DFT results

Task: estimate the LAK result for In6PBi4Sb (No. 156).
Answer: volume 38.5 Å³/atom

Q: What does DFT-HSE06 give for Sr3TiAl2O9 (No. 164) (-1% isotropic strain within the (0001) plane)?
A: The volume is 11.1 Å³/atom.